1. bare tungsten(110), MoCl5 adsorbed on a full inhibitor layer of butanethiol (bound by BuSH → C4H9S* + ½ H2; 6.1 per nm²), lateral cell area 1.48 nm², under 10 Pa of gas: transition-state theory on optB88-vdW//r²SCAN+rVV10 (remark: not checked against measurements; each molecule is taken to wait as the bound ion; the adsorbed precursor is ionized, so this holds only at about one per cell; with estimated vibrations) log10 of the equilibrium fractional coverage by the intact molecule, ignoring reactions (400 °C) -2.6
2. a-HfO2 (6.7 OH/nm²), reaction O-[C3H9Si]* + ZrCp(NMe2)3 → O-Zr(C5H5)(NMe2)2* + [C3H9Si]NMe2 (ZrCp(NMe2)3 = (cyclopentadienyl)tris(dimethylamido)zirconium) at a full inhibitor layer of (dimethylamino)trimethylsilane (bound by SiMe3(NMe2) + H* → SiC3H9* + C2H7N; 2.5 per nm²), less one molecule per cell,, 1.19 nm² surface unit cell: HSE06-D3(BJ)//r²SCAN+rVV10 (remark: not checked against measurements; from a constrained structure, not a true saddle; one patch of a glass that a learned potential made) transition-state energy (relative to the separated reactants) 0.60 eV, activation barrier (from the adsorbed state) 1.91 eV
3. clean TiN(100) surface, (cyclopentadienyl)tris(dimethylamido)zirconium adsorbed, 1.16 nm² surface unit cell: r²SCAN+rVV10 (remark: not checked against measurements; crowded by its periodic images) molecular adsorption energy (negative if bound) -2.45 eV
4. wurtzite CoO(0001) with 5.7 bridging OH per nm² (a model of cobalt's native oxide), carrying the product of O-H* + Mo(NtBu)2(NMe2)2 → O-Mo(NtBu)2(NMe2)* + HNMe2, reaction Mo(NtBu)2(NMe2)* + H2 → MoH(NtBu)2* + HNMe2, 1.40 nm² surface unit cell: optB88-vdW//r²SCAN+rVV10 (remark: not checked against measurements; the reference surface relaxed to a lower form; this method nearly closes the oxide's gap) activation barrier (from the adsorbed state) 1.32 eV, transition-state energy (relative to the separated reactants) 1.22 eV, reaction energy (from the separated reactants to the adsorbed products) -0.20 eV, reaction energy (from the separated reactants to the separated products) 1.08 eV, desorption energy of the gaseous product 1.28 eV
5. a-SiO2 (4.1 OH/nm²), bis(ethylcyclopentadienyl)ruthenium adsorbed on a full inhibitor layer of octylphosphonic acid (bound by OctPO3H2 + OH* → PC8H18O3* + H2O; 4.1 per nm²), less one molecule per cell,, lateral cell area 1.45 nm², under 10 Pa of gas: transition-state theory on r²SCAN+rVV10 (remark: not checked against measurements; one patch of a glass that a learned potential made; the reference layer relaxed to a lower form; the slab has a lower form; with estimated vibrations) log10 of the equilibrium fractional coverage by the intact molecule, ignoring reactions (250 °C) -8.1
6. bare TaN(100), cubic phase, distorted, reaction MoCl5 → MoCl4* + Cl* at a full inhibitor layer of butylphosphonic acid (bound by BuPO3H2 → PC4H10O3* + ½ H2; 5.2 per nm²), lateral cell area 1.54 nm², under 10 Pa of gas: transition-state theory on rev-vdW-DF2//r²SCAN+rVV10 (remark: not checked against measurements; a structure isn't fully relaxed; each molecule is taken to wait as the bound ion; from a constrained structure, not a true saddle; its electronic state is in doubt; the adsorbed precursor is ionized, so this holds only at about one per cell; the ideal slab's distortion is peculiar to this cell; with estimated vibrations) log10 of the rate constant of the reaction from the adsorbed state in s⁻¹ (400 °C) -33.7
7. amorphous Al2O3 with 7.2 OH per nm², reaction O-H* + SiH2Cl2 → O-SiH2Cl* + HCl, 1.11 nm² cell, gas at 10 Pa: transition-state theory on ωB97M-V//r²SCAN+rVV10 (remark: r2SCAN+rVV10 missed its lab check on sticking probabilities; a lower path may exist; an adduct forms first, over the path's highest saddle; includes a surface proton's move; one patch of a glass that a learned potential made; other bonds change too; the saddle covers only part of the step; the slab has a lower form) log10 of the net rate per site in s⁻¹, ignoring competing reactions (150 °C) 3.9, log10 of the net rate per site in s⁻¹, ignoring competing reactions (250 °C) 3.2, log10 of the net rate per site in s⁻¹, ignoring competing reactions (350 °C) 2.6, log10 of the net rate per site in s⁻¹, ignoring competing reactions (450 °C) 2.2
8. bare ruthenium(0001), reaction RuO4 → RuO3* + O* at a full inhibitor layer of 1-octanethiol (bound by OctSH → C8H17S* + ½ H2; 5.7 per nm²), 1.57 nm² surface unit cell: rev-vdW-DF2//r²SCAN+rVV10 (remark: not checked against measurements; from a constrained structure, not a true saddle; the inhibitors move aside, over an unknown barrier; the top may be a constrained point on the way into the layer) transition-state energy (relative to the separated reactants) 0.34 eV, shift of the transition-state energy by the inhibitor (inhibited less uninhibited surface, each at its best site) 4.87 eV
9. Ge(100)-(2×1), with one H on each dimer atom versus amorphous SiO2 with 4.1 OH per nm², initial uptake of AsH3 with no inhibitor, precursor at 10 Pa: transition-state theory on r²SCAN+rVV10 (no better than guessing on published processes) (remark: this method missed its lab check on sticking probabilities; first steps on ideal surfaces, not a film's selectivity; one patch of a glass that a learned potential made; the limits are for a further step that takes 1 s or no time; the slab has a lower form; this approach missed its lab check on selectivity; uptake on H-terminated Ge may be too low) lower limit of log10 of the uptake rate on H-terminated Ge over that on SiO2 (400 °C) 1.8, lower limit of log10 of the uptake rate on H-terminated Ge over that on SiO2 (500 °C) 1.6, lower limit of log10 of the uptake rate on H-terminated Ge over that on SiO2 (600 °C) 1.5, upper limit of log10 of the uptake rate on H-terminated Ge over that on SiO2 (400 °C) 5.8, upper limit of log10 of the uptake rate on H-terminated Ge over that on SiO2 (500 °C) 5.1, upper limit of log10 of the uptake rate on H-terminated Ge over that on SiO2 (600 °C) 4.5
10. bare Co(0001), (2,4-dimethylpentadienyl)(ethylcyclopentadienyl)ruthenium adsorbed, 0.84 nm² cell, gas at 10 Pa: transition-state theory on r²SCAN+rVV10 (remark: a lower, reacted state exists) log10 of the equilibrium fractional coverage by the intact molecule, ignoring reactions (250 °C) -1.9
11. amorphous Si3N4 with 4.3 NH2 and 4.3 NH per 100 Å² of surface, tris(acetylacetonato)iridium adsorbed, 2.33 nm² surface unit cell: transition-state theory on ωB97M-V//r²SCAN+rVV10 (remark: not checked against measurements; one patch of a glass that a learned potential made; the slab has a lower form) Arrhenius activation energy of molecular desorption (250 °C) 1.07 eV, log10 of the rate constant of molecular desorption in s⁻¹ (150 °C) 6.4, log10 of the rate constant of molecular desorption in s⁻¹ (250 °C) 8.9, log10 of the rate constant of molecular desorption in s⁻¹ (350 °C) 10.5, log10 of the rate constant of molecular desorption in s⁻¹ (450 °C) 11.7
12. Mo(110) with a (2×1) array of threefold-coordinated O adatoms at a coverage of 0.5 ML, reaction [C6H5N]H* + Ru(EtCp)2 → [C6H5N]Ru(EtCp)* + EtCpH (Ru(EtCp)2 = bis(ethylcyclopentadienyl)ruthenium) at a full inhibitor layer of aniline (bound by aniline → C6H6N* + ½ H2; 3.9 per nm²), 1.82 nm² surface unit cell: r²SCAN+rVV10 (remark: not checked against measurements; from a constrained structure, not a true saddle) transition-state energy (relative to the separated reactants) 5.28 eV, activation barrier (from the adsorbed state) 5.99 eV